crystal & system & theory & remark & defect-pair binding energy with a neighbouring V_Ta (positive: attractive, negative: repulsive) [eV] & ΔQ relative to Ta self-diffusion (ΔE$_{m}$ − E$_{b}$, vacancy mechanism, E$_{b}$ > 0 for attraction) [eV] \\
\hline
Pt_Ta in a-Ta$_{4}$N$_{5}$ & mean value over the sites sampled & PBEsol on r2SCAN geometries & not checked against measurements; a learned potential made the glass; some hops differ from the host atom's; only 1 site gave a value; sites were chosen for an easy hop of the host's atom & -0.12 & 1.14 \\